Calculated properties

With r²SCAN+rVV10, we obtain for bare InP(110) following oxygen adsorption, 4.1 × 10¹⁴ cm⁻² O added (1.47 nm^2 surface supercell) (remark: a rebuilt layer, which a real surface needn't reach) a mean Bader charge before the modification (surface In bonded to 1 O of the added atoms) of 0.90 e, a mean Bader charge after the modification (surface In bonded to 1 O of the added atoms) of 1.24 e, a mean length of the intact back bonds to P before the modification (surface In bonded to 1 O of the added atoms) of 2.543 Å and a mean length of the intact back bonds to P after the modification (surface In bonded to 1 O of the added atoms) of 2.531 Å.
With RPBE-D3//r²SCAN+rVV10, we obtain for CoCp(CO)2 adsorbed on a free monolayer of h-BN (non-dissociative adsorption, θ = 0.74 nm⁻²) (remark: not checked against measurements) an adsorption energy (negative if bound) of -0.47 eV.
Calculations on the aqueous conversion of [Ru(C4H3O6)(OH)(H2O)2] (octahedral, triplet, ligand bound by 1 alcohol O and 2 carboxyl O, protonated at alcohol O) to [Ru(C4H4O6)(OH)2(H2O)] (trigonal bipyramidal, singlet, ligand bound by 1 alcohol O and 1 carboxyl O, protonated at alcohol O and carboxyl O) (balanced by liquid water; ligand, in any protonation state: L-tartrate) with LC-ωPBE-D3(BJ)/SMD//B3LYP-D4 with no outer waters (remark: not checked against measurements) yield a standard Gibbs energy change at 25 °C of 19.7 kJ/mol.
Calculations on the gas-phase reaction of RhF₆ with CH₃CH(CH₃)OH to form Rh(CH₃CH(CH₃)O)F₅ by proton transfer and HF elimination with ωB97M-V//ωB97X-D3(BJ) (remark: this method missed its lab check on activation energies; spin-contaminated; part of the path wasn't followed, so the barrier may be higher) yield an activation enthalpy at 298 K (from separated reactants, doublet path) of -1.0 kJ/mol.
Calculations on the addition CrO₂Cl₂(g) + NH₃(g) → Cr(NH₂O)(OH)Cl₂(g) with ωB97X-D3(BJ) yield a transition-state entropy at 298 K and 1 bar (relative to the separated reactants, triplet path, step 2 of 2) of -138.4 J/(mol K) and a zero-point contribution to the transition-state enthalpy (relative to the separated reactants, triplet path, step 2 of 2) of 2.6 kJ/mol.
With harmonic transition-state theory on optB88-vdW//rev-vdW-DF2, we obtain for Co(CH₂CHCH₂)(CO)₃* → Co(CH₂CHCH₂)(CO)₂* + CO* on Cl-precovered (6.4 nm⁻²) Co/Si-terminated CoSi(100) (cell cross-section 1.56 nm^2) (remark: the same calculation in rev-vdW-DF2 missed its lab check on clean surfaces' barriers; the barrier may be too high, as the path starts above the reactants' lowest state; the saddle has no imaginary mode on a rigid slab; the surface itself rearranges; the layer rearranges into a higher form than its reference, and a lower one may exist; may be too fast, as any rise to the separated fragments isn't counted) a log10 of the reaction probability per collision from the gas (300 °C, if the layer doesn't block it) of -11.3.
Calculations on a Zr atom (bonded to 1 H at 1.94 Å and 6 O at 2.13 to 2.67 Å; bonded to the added H; 5.5 Å into the amorphous Hf0.5Zr0.5O2 from the interface) at interstitial H (charge -2; spin moment 1 μB; 4.5 Å into the amorphous Hf0.5Zr0.5O2 from the interface) in a stack of amorphous Hf₀.₅Zr₀.₅O₂ on an amorphous SiO₂ substrate with HSE06 (remark: one small model of the interface; includes a wider rearrangement of the stack) yield an intrinsic-atomic-orbital (IAO) charge of Zr (ground state) of 1.25 e.
With DD-PBE0 on r²SCAN geometries, we obtain for an Ir atom dissolved interstitially in amorphous GeSe (charge q = 0, average of all cells) (remark: not checked against measurements; a learned potential made the glass; charge or spin leaves the guest in some cells; an electronic state is unsure; a saddle is unconfirmed; a lower path may be missing) a barrier to migrate 10 Å from its lowest site of 2.64 eV.
Calculations on the band of the bend of OH bonded to two Hf (the 3rd highest in wavenumber of 7 such; one mode per cell) at the reacting site after the step O-HfCl3* + H2O → O-HfCl2(OH)* + HCl (earlier: HfCl4 binds at O-H and loses Cl as HCl) on a-HfO₂ surface at a coverage of 6.7 OH/nm² (supercell cross-section 1.2 nm²) with rev-vdW-DF2 (remark: not checked against measurements; one small patch, and a learned potential made the glass; the product may have lower forms) yield an infrared intensity (per cell, field normal to the surface) of 2.7 km/mol.
Calculations on one NH3 molecule in GeO₂ with an amorphous structure (at one cell's bottleneck, in a ring of 11 Ge and 11 O atoms, centred 2.21 Å from the nearest atom of the undisturbed glass, closest contact H to O 1.84 Å, at the transition state) with r²SCAN+rVV10 (remark: a learned potential made the glass; a lower path may be missing) yield a harmonic wavenumber of the guest with the glass held still (highest mode) of 3580 cm-1, a harmonic wavenumber of the guest with the glass held still (2nd highest mode) of 3530 cm-1, a harmonic wavenumber of the guest with the glass held still (3rd highest mode) of 3440 cm-1, a harmonic wavenumber of the guest with the glass held still (4th highest mode) of 1670 cm-1, a harmonic wavenumber of the guest with the glass held still (5th highest mode) of 1610 cm-1 and a harmonic wavenumber of the guest with the glass held still (6th highest mode) of 1190 cm-1.
Calculations on gaseous Ru(C6H6)(cod) (name: (benzene)(1,5-cyclooctadiene)ruthenium) with G0W0@ωB97X-D3(BJ)//ωB97X-D3(BJ) (remark: not checked against measurements) yield a binding energy of occupied level 1 (counted from the highest, with levels of like energy grouped) of 6.8 eV, a binding energy of occupied level 2 (counted from the highest, with levels of like energy grouped) of 6.9 eV, a binding energy of occupied level 3 (counted from the highest, with levels of like energy grouped) of 7.4 eV, a binding energy of occupied level 4 (counted from the highest, with levels of like energy grouped) of 7.9 eV, a binding energy of occupied level 5 (counted from the highest, with levels of like energy grouped) of 8.7 eV and a binding energy of occupied level 6 (counted from the highest, with levels of like energy grouped) of 10.5 eV.
With r²SCAN ΔSCF, we obtain for Al on La's site next to Al on La's site in hexagonal La2O3 (P-3m1) (charge 0, atom: O with 5 La at 2.44 to 2.86 Å, 3.6 Å from the defect) (remark: such values missed their lab check) a core-level O 1s binding-energy shift (relative to the same site in the perfect crystal) of -0.23 eV, a core-level O 1s binding-energy shift (relative to the mean over O's sites in the perfect crystal) of -0.50 eV, an initial-state part of the O 1s shift (relative to the same site in the perfect crystal) of -0.30 eV and a final-state (screening) part of the O 1s shift (relative to the same site in the perfect crystal) of 0.07 eV.
Calculations on a Be_{Zr} center in ZrB₂ (P6/mmm, no. 191) (chemical potentials bounded by the elemental phases or spontaneous vacancy formation, competing compounds not considered) with r2SCAN (remark: not checked against measurements; may not be converged with the cell's size) yield a solution energy (Zr-rich, Be from bulk Be) of 4.50 eV and a solution energy (B-rich, Be from bulk Be) of 1.30 eV.
Calculations on the reaction Hf(CH3)2Cp2(g) + SiH3CH3(g) → HfSi(s) + 2 CpH(g) + 1/2 C2H4(g) + 2 CH4(g) with rev-vdW-DF2 (remark: this method missed its lab check, putting depositions too far uphill) yield an electronic reaction energy of 0.16 eV, a reaction free energy with each gas at 1 bar (200 °C) of -1.29 eV, a reaction free energy with each gas at 1 bar (300 °C) of -1.62 eV and a reaction free energy with each gas at 1 bar (400 °C) of -1.93 eV.
With r²SCAN molecular dynamics, we obtain for the recoil ejection of TiO4 from the surface of pristine TiN(100) after an uptake of 8.4 O atoms nm⁻² (collective outward surface-normal recoil of 29.64 eV on TiO₄ with its co-shared ligands, 1 Ti-N and 4 O-Ti substrate bonds, Ti 0.25 Å below the highest atom, 0.71 nm² cell, 0 K, one trajectory) a greatest force pulling the TiO4 back of 15.87 eV/Å, a rise of the TiO4 at the greatest force of 0.600 Å, an angle of its flight from the normal (as the TiO4 comes clear) of 1 degrees, a kinetic energy of its lateral motion (as the TiO4 comes clear) of 0.00 eV, a kinetic energy of its rotation and vibration (as the TiO4 comes clear) of 2.73 eV and a kinetic energy of the slab (as the TiO4 comes clear) of 2.54 eV.
With rev-vdW-DF2, we obtain for the reaction Mo((CH3)3CN)2(N(CH3)2)2* → Mo((CH3)3CN)2(CH3NCH2)(N(CH3)2)* + H* on Mo(110) precovered with 2.3 (CH3)3CN per nm² (cell cross-section 1.75 nm^2) (remark: this method missed its lab check on clean surfaces' barriers) an activation barrier from the adsorbed reactant of 0.55 eV.